First-principles data

formula & symmetry & method & longest center-to-vertex distance in the Ir coordination polyhedron [Å] \\
\hline
PtIrGe$_{2}$ & No. 26 & PBEsol & 3.055 \\